Relaxed structures from a DFT study of the reaction O-Fe(iPr-amd)* + H2O → O-Fe(OH)* + HiPr-amd (co-reactant's ligand exchange; following O-H* + Fe(iPr-amd)2 → O-Fe(iPr-amd)* + HiPr-amd; the grafted Fe is bonded to one O and one OH of the surface; iPr-amd = N,N'-diisopropylacetamidinato) on α-cristobalite SiO2(101) with 4.9 single silanols per nm²

They can include metastable forms and reference structures, such as a clean host or a free molecule. Learned potentials proposed many of the starting structures, and made any amorphous part.

A slab (C8FeH34N2O65Si32), relaxed in r2SCAN+rVV10 with the first 40 atoms held:
142
Lattice="12.8567 0 0 -2.0524 12.6918 0 0 0 27.5" pbc="T T F"
H 7.08 2.814 6
H 3.353 5.987 6
H -0.375 9.16 6
H 8.755 12.333 6
H 1.73 0.184 6.474
H 10.859 3.357 6.474
H 7.132 6.53 6.474
H 3.405 9.703 6.474
O 5.86 1.102 7.332
O 2.133 4.275 7.332
O 11.262 7.448 7.332
O 7.535 10.621 7.332
Si 6.589 2.542 7.355
Si 2.862 5.715 7.355
Si -0.866 8.888 7.355
Si 8.264 12.061 7.355
Si 2.254 0.294 7.843
O 9.266 0.518 7.774
Si 11.383 3.467 7.843
O 5.539 3.691 7.774
Si 7.656 6.64 7.843
O 1.812 6.864 7.774
Si 3.929 9.813 7.843
O 10.942 10.037 7.774
O 0 2.816 7.898
O 9.129 5.989 7.898
O 5.402 9.162 7.898
O 1.675 12.335 7.898
Si 5.232 0.017 8.345
O 2.383 1.84 8.29
Si 1.505 3.19 8.345
O 11.512 5.013 8.29
Si 10.634 6.363 8.345
O 7.785 8.186 8.29
Si 6.907 9.536 8.345
O 4.058 11.358 8.29
O 7.806 2.577 8.414
O 4.078 5.75 8.414
O 0.351 8.923 8.414
O 9.48 12.096 8.414
Si 9.106 1.722 8.846
Si 5.377 4.892 8.846
O 10.408 2.677 8.863
O 6.679 5.848 8.865
Si 1.65 8.067 8.851
O 2.956 9.015 8.864
Si 10.78 11.236 8.86
O -0.778 12.198 8.861
O 5.298 0.629 9.842
O 1.503 3.821 9.829
O 10.669 7.003 9.825
O 6.888 10.175 9.83
O 8.91 1.157 10.341
O 5.18 4.291 10.332
O 1.448 7.482 10.343
O 10.593 10.67 10.361
O 9.179 5.347 11.204
O 1.696 11.682 11.188
Si 4.557 0.378 11.252
O 0.024 2.168 11.267
Si 0.833 3.57 11.268
Si 9.98 6.755 11.256
O 5.471 8.537 11.31
Si 6.25 9.959 11.295
O 3.58 1.641 11.527
O -0.18 4.781 11.616
O 8.972 7.965 11.593
O 5.239 11.165 11.663
Si 9.378 1.372 11.872
Si 5.666 4.505 11.858
Si 1.934 7.727 11.868
Si 11.085 10.853 11.901
O 10.829 0.715 12.121
O 7.14 3.892 12.096
O 3.391 7.067 12.106
O -0.306 10.244 12.132
O 9.548 2.942 12.249
O 5.785 6.074 12.209
O 2.061 9.277 12.247
Si 8.678 4.299 12.337
O -1.694 12.423 12.293
Si 12.376 1.097 12.385
O 2.004 3.579 12.384
O 11.124 6.726 12.405
Si 4.935 7.435 12.371
O 7.443 9.972 12.384
Si 1.24 10.686 12.422
O 5.651 0.361 12.479
Si 3.347 2.736 12.696
Si -0.368 5.928 12.739
Si 8.745 9.087 12.745
O 8.272 0.674 12.806
O 4.617 3.727 12.813
O 0.88 6.942 12.828
O 10.029 10.06 12.843
Si 5.023 12.279 12.829
O 8.876 5.002 13.8
O 1.561 11.351 13.814
O -0.177 1.71 13.867
O 5.087 7.995 13.892
O 3.154 1.958 14.118
H 12.384 2.605 14.061
O 8.385 8.343 14.15
H 9.75 4.904 14.196
O -0.582 5.153 14.169
H 5.977 8.19 14.215
H 2.256 1.67 14.335
H 6.841 2.575 14.35
H 8.686 7.434 14.252
O 4.908 11.712 14.312
Fe 4.648 0.207 14.51
H 3.72 9.052 14.718
H 4.374 10.915 14.65
H 2.6 10.161 14.76
H -0.134 5.518 14.936
O 3.422 9.841 15.193
C 6.66 2.533 15.43
H 5.237 4.167 15.427
H 6.933 4.676 15.476
N 5.631 1.522 15.579
H 1.523 0.03 15.679
H 8.282 1.133 15.729
H 8.77 2.838 15.812
C 6.218 3.939 15.848
C 7.986 2.123 16.076
H 0.673 10.571 16.149
N 4.14 0.177 16.381
C 1.725 0.361 16.702
C 4.957 1.189 16.672
H 1.786 1.452 16.717
H 6.161 4.049 16.932
H 7.913 2.096 17.165
C 0.88 10.904 17.168
C 0.979 12.425 17.195
H 0.877 0.057 17.321
H 1.816 10.448 17.49
H 0.071 10.56 17.817
C 5.056 1.824 18.029
H 3.193 0.052 18.233
H 6.018 2.308 18.169
H 4.276 2.579 18.158
H 4.928 1.076 18.811

A slab (C8FeH34N2O65Si32, net moment 4 μB), relaxed in r2SCAN+rVV10 with the first 40 atoms held:
142
Lattice="12.8567 0 0 -2.0524 12.6918 0 0 0 27.5" pbc="T T F"
H 7.08 2.814 6
H 3.353 5.987 6
H -0.375 9.16 6
H 8.755 12.333 6
H 1.73 0.184 6.474
H 10.859 3.357 6.474
H 7.132 6.53 6.474
H 3.405 9.703 6.474
O 5.86 1.102 7.332
O 2.133 4.275 7.332
O 11.262 7.448 7.332
O 7.535 10.621 7.332
Si 6.589 2.542 7.355
Si 2.862 5.715 7.355
Si -0.866 8.888 7.355
Si 8.264 12.061 7.355
Si 2.254 0.294 7.843
O 9.266 0.518 7.774
Si 11.383 3.467 7.843
O 5.539 3.691 7.774
Si 7.656 6.64 7.843
O 1.812 6.864 7.774
Si 3.929 9.813 7.843
O 10.942 10.037 7.774
O 0 2.816 7.898
O 9.129 5.989 7.898
O 5.402 9.162 7.898
O 1.675 12.335 7.898
Si 5.232 0.017 8.345
O 2.383 1.84 8.29
Si 1.505 3.19 8.345
O 11.512 5.013 8.29
Si 10.634 6.363 8.345
O 7.785 8.186 8.29
Si 6.907 9.536 8.345
O 4.058 11.358 8.29
O 7.806 2.577 8.414
O 4.078 5.75 8.414
O 0.351 8.923 8.414
O 9.48 12.096 8.414
Si 9.108 1.722 8.846
O 10.408 2.679 8.863
Si 5.377 4.891 8.851
O 6.679 5.847 8.865
Si 1.65 8.067 8.852
O 2.956 9.016 8.864
Si 10.778 11.237 8.857
O -0.777 12.195 8.863
O 5.285 0.632 9.838
O 1.509 3.84 9.818
O 10.669 6.997 9.828
O 6.899 10.165 9.831
O 8.927 1.157 10.343
O 5.183 4.301 10.345
O 1.448 7.496 10.35
O 10.57 10.675 10.355
O 0.065 2.159 11.246
O 9.169 5.351 11.217
O 1.739 11.671 11.231
Si 4.605 0.371 11.278
Si 0.842 3.578 11.254
Si 9.98 6.753 11.261
O 5.487 8.532 11.329
Si 6.263 9.959 11.3
O 3.598 1.614 11.57
O -0.189 4.769 11.612
O 8.983 7.969 11.599
O 5.261 11.173 11.645
Si 9.403 1.374 11.872
Si 5.668 4.503 11.877
Si 1.936 7.72 11.878
Si 11.082 10.849 11.886
O 10.865 0.735 12.117
O 7.14 3.886 12.117
O 3.396 7.067 12.105
O -0.309 10.221 12.068
O 9.562 2.947 12.244
O 5.779 6.068 12.245
Si 8.68 4.295 12.348
O 2.057 9.266 12.29
O -1.666 12.416 12.287
Si 12.414 1.097 12.37
O 2.023 3.606 12.358
O 11.126 6.718 12.409
Si 4.937 7.439 12.39
O 7.459 9.975 12.386
Si 1.219 10.663 12.416
O 5.718 0.371 12.462
Si 3.342 2.739 12.696
Si -0.369 5.914 12.738
O 8.321 0.664 12.815
O 4.622 3.711 12.833
O 0.884 6.922 12.829
Si 8.756 9.09 12.753
O 10.042 10.064 12.848
Si 5.059 12.276 12.833
O -0.113 1.729 13.845
O 8.878 4.988 13.817
O 1.436 11.317 13.842
O 5.064 8.01 13.91
O 3.027 1.982 14.122
H 12.378 2.596 14.054
H 9.751 4.887 14.213
O -0.579 5.131 14.165
H 5.946 8.245 14.229
O 8.407 8.349 14.16
H 2.083 1.896 14.33
H 8.685 7.432 14.256
O 5.054 11.652 14.294
H 6.693 2.127 14.507
H 4.403 10.991 14.661
Fe 4.143 0.168 14.754
H 3.728 9.097 14.804
H 2.552 10.122 14.809
H -0.141 5.499 14.936
O 3.383 9.881 15.258
H 6.968 4.297 15.413
H 5.237 3.939 15.456
C 6.516 2.191 15.587
N 5.395 1.29 15.815
H 8.645 2.356 15.921
C 6.206 3.665 15.874
H 8.022 0.696 15.993
H 1.037 0.893 16.335
C 7.811 1.732 16.258
H -0.278 11.161 16.62
N 3.655 0.323 16.774
C 4.654 1.178 16.927
H 6.196 3.888 16.942
C 1.414 1.123 17.336
H 7.759 1.81 17.347
H 1.759 2.16 17.346
C 0.025 11.41 17.64
C 2.555 0.165 17.694
H 0.831 10.731 17.924
H 0.58 1.029 18.036
C 4.893 1.938 18.201
H 4.274 2.837 18.233
H 5.931 2.241 18.294
H -0.826 11.248 18.304
H 2.874 0.386 18.722
H 4.632 1.325 19.063

A slab (C8FeH34N2O65Si32), relaxed in r2SCAN+rVV10 with the first 40 atoms held:
142
Lattice="12.8567 0 0 -2.0524 12.6918 0 0 0 27.5" pbc="T T F"
H 7.08 2.814 6
H 3.353 5.987 6
H -0.375 9.16 6
H 8.755 12.333 6
H 1.73 0.184 6.474
H 10.859 3.357 6.474
H 7.132 6.53 6.474
H 3.405 9.703 6.474
O 5.86 1.102 7.332
O 2.133 4.275 7.332
O 11.262 7.448 7.332
O 7.535 10.621 7.332
Si 6.589 2.542 7.355
Si 2.862 5.715 7.355
Si -0.866 8.888 7.355
Si 8.264 12.061 7.355
Si 2.254 0.294 7.843
O 9.266 0.518 7.774
Si 11.383 3.467 7.843
O 5.539 3.691 7.774
Si 7.656 6.64 7.843
O 1.812 6.864 7.774
Si 3.929 9.813 7.843
O 10.942 10.037 7.774
O 0 2.816 7.898
O 9.129 5.989 7.898
O 5.402 9.162 7.898
O 1.675 12.335 7.898
Si 5.232 0.017 8.345
O 2.383 1.84 8.29
Si 1.505 3.19 8.345
O 11.512 5.013 8.29
Si 10.634 6.363 8.345
O 7.785 8.186 8.29
Si 6.907 9.536 8.345
O 4.058 11.358 8.29
O 7.806 2.577 8.414
O 4.078 5.75 8.414
O 0.351 8.923 8.414
O 9.48 12.096 8.414
Si 9.107 1.721 8.846
Si 5.381 4.893 8.84
O 10.407 2.677 8.863
O 6.677 5.854 8.863
Si 1.649 8.063 8.852
O 2.953 9.018 8.863
Si 10.781 11.237 8.859
O -0.777 12.197 8.861
O 5.264 0.641 9.84
O 1.512 3.816 9.83
O 10.661 7.016 9.818
O 6.872 10.193 9.827
O 8.918 1.14 10.339
O 5.217 4.269 10.317
O 1.459 7.451 10.333
O 10.604 10.671 10.363
O 9.166 5.397 11.232
O 1.666 11.721 11.224
Si 4.519 0.425 11.254
O 0.014 2.184 11.264
Si 0.825 3.587 11.267
Si 9.976 6.799 11.255
O 5.416 8.595 11.302
Si 6.23 9.994 11.293
O 3.556 1.689 11.558
O -0.179 4.813 11.583
O 8.972 8.019 11.574
O 5.232 11.204 11.693
Si 5.689 4.545 11.836
Si 9.382 1.396 11.867
Si 1.923 7.7 11.866
Si 11.086 10.875 11.903
O 5.82 6.127 12.108
O 3.392 7.069 12.135
O 10.825 0.739 12.153
O 9.55 2.969 12.19
O 7.147 3.931 12.151
O 2.048 9.264 12.188
O -0.314 10.26 12.168
Si 4.939 7.453 12.345
O -1.687 12.449 12.274
Si 12.375 1.121 12.392
O 1.978 3.601 12.402
Si 8.697 4.327 12.358
O 11.127 6.798 12.393
O 7.42 9.996 12.385
Si 1.246 10.668 12.42
O 5.63 0.418 12.466
Si 3.349 2.805 12.724
Si -0.403 5.933 12.733
Si 8.735 9.127 12.736
O 8.261 0.721 12.813
O 4.602 3.832 12.79
O 0.87 6.924 12.826
O 10.013 10.106 12.847
Si 4.999 12.346 12.821
O 8.946 4.97 13.837
O 1.627 11.257 13.835
O -0.269 1.8 13.861
O 5.164 7.964 13.879
H 9.867 4.961 14.137
O -0.76 5.199 14.147
O 8.356 8.382 14.137
O 3.185 2.095 14.168
H 6.079 8.108 14.164
H 0.552 1.578 14.317
H -0.356 4.34 14.31
H 8.788 7.543 14.328
O 4.768 11.84 14.327
H 6.711 2.647 14.403
Fe 4.662 0.112 14.512
H 4.388 10.936 14.64
H 3.928 9.011 14.716
H 2.725 10.042 14.704
H 3.993 2.189 14.781
O 3.565 9.801 15.151
C 6.508 2.582 15.477
H 5.29 4.378 15.469
H -0.442 12.299 15.505
N 5.359 1.679 15.56
H 7.023 4.666 15.673
H 7.952 0.998 15.781
H 8.629 2.634 15.863
C 6.198 4.004 15.946
C 7.768 2.015 16.128
H 0.955 10.322 16.199
N 4.068 0.136 16.368
H 1.549 1.057 16.533
C -0.398 12.662 16.536
C 4.78 1.197 16.684
H 6.066 4.061 17.027
H -1.233 12.231 17.092
H 7.697 2.001 17.217
C 1.07 10.734 17.202
C 0.941 12.25 17.152
H 2.047 10.434 17.583
H 0.294 10.309 17.842
C 4.875 1.799 18.052
H 5.867 2.207 18.227
H 4.161 2.621 18.153
H 0.987 12.644 18.176
H 4.66 1.062 18.823

A slab (C8FeH34N2O65Si32, net moment 4 μB), relaxed in r2SCAN+rVV10 with the first 40 atoms held:
142
Lattice="12.8567 0 0 -2.0524 12.6918 0 0 0 27.5" pbc="T T F"
H 7.08 2.814 6
H 3.353 5.987 6
H -0.375 9.16 6
H 8.755 12.333 6
H 1.73 0.184 6.474
H 10.859 3.357 6.474
H 7.132 6.53 6.474
H 3.405 9.703 6.474
O 5.86 1.102 7.332
O 2.133 4.275 7.332
O 11.262 7.448 7.332
O 7.535 10.621 7.332
Si 6.589 2.542 7.355
Si 2.862 5.715 7.355
Si -0.866 8.888 7.355
Si 8.264 12.061 7.355
Si 2.254 0.294 7.843
O 9.266 0.518 7.774
Si 11.383 3.467 7.843
O 5.539 3.691 7.774
Si 7.656 6.64 7.843
O 1.812 6.864 7.774
Si 3.929 9.813 7.843
O 10.942 10.037 7.774
O 0 2.816 7.898
O 9.129 5.989 7.898
O 5.402 9.162 7.898
O 1.675 12.335 7.898
Si 5.232 0.017 8.345
O 2.383 1.84 8.29
Si 1.505 3.19 8.345
O 11.512 5.013 8.29
Si 10.634 6.363 8.345
O 7.785 8.186 8.29
Si 6.907 9.536 8.345
O 4.058 11.358 8.29
O 7.806 2.577 8.414
O 4.078 5.75 8.414
O 0.351 8.923 8.414
O 9.48 12.096 8.414
Si 5.379 4.889 8.841
Si 9.108 1.719 8.852
O 10.406 2.678 8.863
O 6.675 5.853 8.863
Si 1.652 8.063 8.852
O 2.953 9.021 8.863
Si 10.783 11.237 8.858
O -0.776 12.197 8.862
O 5.211 0.672 9.823
O 1.513 3.855 9.808
O 10.661 7.012 9.82
O 6.876 10.196 9.826
O 5.217 4.243 10.309
O 1.487 7.453 10.338
O 8.942 1.142 10.354
O 10.615 10.665 10.361
O 0.061 2.208 11.246
Si 0.829 3.633 11.245
Si 4.545 0.488 11.283
O 9.16 5.412 11.253
Si 9.978 6.809 11.26
O 5.426 8.608 11.316
Si 6.243 10.005 11.296
O 1.728 11.759 11.321
O 3.549 1.711 11.64
O -0.2 4.841 11.556
O 8.984 8.042 11.569
O 5.244 11.211 11.701
Si 5.692 4.53 11.826
Si 9.426 1.402 11.88
Si 1.945 7.703 11.872
Si -1.748 10.89 11.894
O 5.839 6.12 12.045
O 10.882 0.781 12.173
O 9.558 2.98 12.195
O 7.149 3.918 12.154
O 3.414 7.084 12.173
O 2.07 9.27 12.192
O -0.289 10.275 12.165
O -1.649 12.465 12.239
Si 4.974 7.44 12.34
O 5.749 0.554 12.377
Si 12.438 1.151 12.387
O 1.987 3.7 12.363
Si 8.693 4.329 12.368
O 11.129 6.819 12.4
O 7.438 10.016 12.383
Si 1.266 10.665 12.449
Si -0.401 5.947 12.724
Si 8.756 9.15 12.73
O 8.348 0.683 12.85
Si 3.317 2.868 12.767
O 4.606 3.855 12.804
O 0.879 6.932 12.821
O 10.036 10.127 12.847
Si 5.017 12.392 12.787
O -0.162 1.821 13.85
O 8.929 4.962 13.853
O 5.279 7.898 13.88
O 1.623 11.181 13.908
O -0.748 5.207 14.136
H 6.212 8.016 14.12
O 8.369 8.404 14.131
H 0.746 1.782 14.186
O 3 2.287 14.233
H 9.848 4.949 14.159
H -0.327 4.357 14.306
O 4.66 11.862 14.282
H 6.448 2.585 14.396
H 8.85 7.602 14.358
H 4.473 10.903 14.584
H 3.813 2.098 14.808
H 4.18 8.902 14.765
H 2.875 9.78 14.762
Fe 2.626 12.493 14.823
O 3.754 9.685 15.166
H 6.704 4.696 15.418
C 6.277 2.588 15.478
H 4.975 4.331 15.457
N 5.167 1.643 15.653
H 7.812 1.095 15.814
H 8.397 2.766 15.836
C 5.949 4.036 15.851
C 7.573 2.111 16.129
H -0.738 12.509 16.382
H 0.743 10.448 16.575
N 3.947 0.15 16.723
C 4.602 1.283 16.834
H 5.952 4.198 16.93
H 7.51 2.125 17.22
C 1.608 0.102 17.396
H 1.564 1.19 17.469
C 1.029 10.762 17.582
C 0.967 12.281 17.683
H 2.039 10.4 17.776
H 4.051 3.009 17.948
C 4.661 2.113 18.079
H -1.166 12.369 18.096
H 5.679 2.442 18.276
H 0.345 10.299 18.296
H 1.246 12.572 18.704
H 4.293 1.567 18.944

A slab (C8FeH34N2O65Si32), relaxed in r2SCAN+rVV10 with the first 40 atoms held:
142
Lattice="12.8567 0 0 -2.0524 12.6918 0 0 0 27.5" pbc="T T F"
H 7.08 2.814 6
H 3.353 5.987 6
H -0.375 9.16 6
H 8.755 12.333 6
H 1.73 0.184 6.474
H 10.859 3.357 6.474
H 7.132 6.53 6.474
H 3.405 9.703 6.474
O 5.86 1.102 7.332
O 2.133 4.275 7.332
O 11.262 7.448 7.332
O 7.535 10.621 7.332
Si 6.589 2.542 7.355
Si 2.862 5.715 7.355
Si -0.866 8.888 7.355
Si 8.264 12.061 7.355
Si 2.254 0.294 7.843
O 9.266 0.518 7.774
Si 11.383 3.467 7.843
O 5.539 3.691 7.774
Si 7.656 6.64 7.843
O 1.812 6.864 7.774
Si 3.929 9.813 7.843
O 10.942 10.037 7.774
O 0 2.816 7.898
O 9.129 5.989 7.898
O 5.402 9.162 7.898
O 1.675 12.335 7.898
Si 5.232 0.017 8.345
O 2.383 1.84 8.29
Si 1.505 3.19 8.345
O 11.512 5.013 8.29
Si 10.634 6.363 8.345
O 7.785 8.186 8.29
Si 6.907 9.536 8.345
O 4.058 11.358 8.29
O 7.806 2.577 8.414
O 4.078 5.75 8.414
O 0.351 8.923 8.414
O 9.48 12.096 8.414
Si 9.108 1.721 8.847
Si 5.38 4.893 8.841
O 10.406 2.679 8.863
O 6.677 5.853 8.863
Si 1.649 8.063 8.851
O 2.953 9.017 8.863
Si 10.781 11.236 8.859
O -0.777 12.197 8.861
O 5.26 0.643 9.84
O 1.516 3.82 9.829
O 10.661 7.017 9.817
O 6.873 10.188 9.828
O 8.927 1.14 10.341
O 5.211 4.277 10.321
O 1.454 7.448 10.331
O 10.602 10.664 10.359
O 0.019 2.179 11.249
O 9.158 5.399 11.225
O 1.671 11.713 11.22
Si 4.518 0.42 11.254
Si 0.826 3.584 11.263
Si 9.973 6.799 11.252
O 5.419 8.587 11.307
Si 6.232 9.987 11.294
O 3.553 1.677 11.575
O -0.181 4.807 11.582
O 8.97 8.02 11.573
O 5.233 11.199 11.689
Si 5.68 4.544 11.843
Si 9.386 1.401 11.87
Si 1.918 7.694 11.863
Si 11.085 10.873 11.899
O 7.141 3.931 12.15
O 5.81 6.123 12.134
O 3.386 7.062 12.128
O 10.829 0.752 12.172
O 9.544 2.976 12.191
O 2.046 9.258 12.187
O -0.314 10.257 12.164
O -1.687 12.448 12.258
Si 12.385 1.124 12.387
O 1.974 3.592 12.404
Si 8.689 4.333 12.354
O 11.123 6.792 12.39
Si 4.929 7.453 12.354
O 7.42 9.995 12.388
Si 1.246 10.662 12.416
O 5.635 0.412 12.462
Si 3.342 2.795 12.739
Si -0.408 5.928 12.731
Si 8.736 9.125 12.738
O 8.264 0.72 12.811
O 4.597 3.819 12.794
O 0.865 6.919 12.824
O 10.012 10.107 12.845
Si 5.007 12.34 12.817
O 8.938 4.983 13.83
O 1.633 11.253 13.83
O -0.237 1.804 13.853
O 5.133 7.979 13.886
H 9.858 4.971 14.133
O -0.767 5.197 14.146
O 8.363 8.379 14.139
H 0.642 1.686 14.233
O 3.153 2.095 14.185
H 6.044 8.124 14.18
H 6.654 2.664 14.346
H -0.365 4.337 14.313
H 8.778 7.528 14.315
O 4.785 11.836 14.325
Fe 4.687 0.116 14.466
H 4.381 10.947 14.644
H 3.866 9.03 14.747
H 2.691 10.091 14.707
H 3.957 2.151 14.815
O 3.518 9.829 15.174
C 6.472 2.619 15.425
H 5.185 4.368 15.391
N 5.355 1.676 15.547
H 6.91 4.725 15.555
H 8.599 2.751 15.73
H 7.972 1.097 15.779
C 6.115 4.041 15.86
C 7.768 2.128 16.067
N 2.194 12.682 16.335
H 1.131 10.972 16.462
C 4.963 1.038 16.679
H 1.634 0.132 16.898
H 6 4.127 16.942
H 7.733 2.188 17.156
C 1.442 11.752 17.163
C 0.17 12.396 17.711
H 3.2 10.683 17.827
C 5.313 1.447 18.077
H 5.607 2.492 18.118
C 2.273 11.072 18.25
H -0.442 11.651 18.224
H 2.448 0.5 18.424
H 6.142 0.841 18.449
H 4.467 1.293 18.744
H 1.712 10.232 18.664
H 2.512 11.746 19.073

A slab (C8FeH34N2O65Si32, net moment 4 μB), relaxed in r2SCAN+rVV10 with the first 40 atoms held:
142
Lattice="12.8567 0 0 -2.0524 12.6918 0 0 0 27.5" pbc="T T F"
H 7.08 2.814 6
H 3.353 5.987 6
H -0.375 9.16 6
H 8.755 12.333 6
H 1.73 0.184 6.474
H 10.859 3.357 6.474
H 7.132 6.53 6.474
H 3.405 9.703 6.474
O 5.86 1.102 7.332
O 2.133 4.275 7.332
O 11.262 7.448 7.332
O 7.535 10.621 7.332
Si 6.589 2.542 7.355
Si 2.862 5.715 7.355
Si -0.866 8.888 7.355
Si 8.264 12.061 7.355
Si 2.254 0.294 7.843
O 9.266 0.518 7.774
Si 11.383 3.467 7.843
O 5.539 3.691 7.774
Si 7.656 6.64 7.843
O 1.812 6.864 7.774
Si 3.929 9.813 7.843
O 10.942 10.037 7.774
O 0 2.816 7.898
O 9.129 5.989 7.898
O 5.402 9.162 7.898
O 1.675 12.335 7.898
Si 5.232 0.017 8.345
O 2.383 1.84 8.29
Si 1.505 3.19 8.345
O 11.512 5.013 8.29
Si 10.634 6.363 8.345
O 7.785 8.186 8.29
Si 6.907 9.536 8.345
O 4.058 11.358 8.29
O 7.806 2.577 8.414
O 4.078 5.75 8.414
O 0.351 8.923 8.414
O 9.48 12.096 8.414
Si 5.379 4.89 8.841
Si 9.108 1.72 8.851
O 10.406 2.678 8.864
O 6.676 5.853 8.863
Si 1.651 8.064 8.852
O 2.953 9.021 8.863
Si 10.782 11.237 8.858
O -0.776 12.196 8.862
O 5.216 0.671 9.825
O 1.52 3.846 9.814
O 10.664 7.012 9.82
O 6.879 10.191 9.828
O 5.214 4.25 10.312
O 1.48 7.459 10.34
O 8.937 1.143 10.352
O 10.606 10.662 10.358
O 0.069 2.183 11.238
O 9.172 5.387 11.235
Si 4.55 0.461 11.281
Si 0.84 3.608 11.251
Si 9.983 6.79 11.258
O 5.441 8.58 11.307
Si 6.251 9.982 11.297
O 1.74 11.727 11.292
O -0.19 4.813 11.568
O 8.981 8.012 11.577
O 3.549 1.673 11.659
O 5.246 11.18 11.708
Si 5.691 4.518 11.831
Si 9.426 1.39 11.878
Si 1.943 7.693 11.875
Si -1.751 10.873 11.891
O 7.152 3.905 12.142
O 5.837 6.103 12.082
O -0.289 10.257 12.14
O 10.882 0.764 12.157
O 9.559 2.964 12.211
O 3.414 7.07 12.158
O 2.07 9.256 12.218
O -1.65 12.445 12.249
Si 4.97 7.43 12.343
O 5.75 0.515 12.383
Si 12.437 1.133 12.381
O 1.993 3.659 12.376
Si 8.696 4.318 12.359
O 11.134 6.796 12.396
O 7.444 9.995 12.385
Si 1.262 10.656 12.437
Si -0.396 5.926 12.729
Si 8.759 9.125 12.735
O 8.351 0.662 12.844
Si 3.325 2.833 12.785
O 4.61 3.824 12.801
O 0.882 6.912 12.822
O 10.041 10.1 12.844
Si 5.028 12.363 12.791
O -0.176 1.812 13.843
O 8.928 4.974 13.836
O 5.249 7.916 13.88
O 1.599 11.21 13.885
H 9.845 4.955 14.149
O -0.747 5.194 14.143
H 6.177 8.032 14.135
O 8.375 8.384 14.139
H 0.725 1.76 14.194
O 3.019 2.257 14.256
H 6.372 2.588 14.328
H -0.332 4.342 14.316
H 8.825 7.557 14.342
O 4.686 11.847 14.294
H 4.462 10.898 14.601
H 4.117 8.911 14.773
H 2.831 9.815 14.773
Fe 2.642 12.523 14.756
H 3.813 2.081 14.864
O 3.706 9.697 15.182
H 6.604 4.733 15.292
C 6.266 2.609 15.417
H 4.895 4.299 15.428
H 8.402 2.843 15.552
N 5.199 1.628 15.671
H 7.857 1.172 15.758
C 5.899 4.052 15.775
C 7.625 2.212 15.991
H 5.951 4.244 16.848
N 2.171 12.664 16.763
C 4.9 1.09 16.885
H 7.668 2.348 17.073
H 1.275 10.929 17.276
H 1.726 0.038 17.753
C 1.633 11.812 17.815
H 5.505 2.763 18.091
C 5.326 1.697 18.19
H 3.557 10.942 18.286
H 6.249 1.225 18.532
C 0.411 12.427 18.497
C 2.676 11.312 18.814
H 4.572 1.534 18.955
H 2.721 0.611 19.095
H -0.053 11.696 19.163
H 2.261 10.488 19.397
H 2.988 12.087 19.515
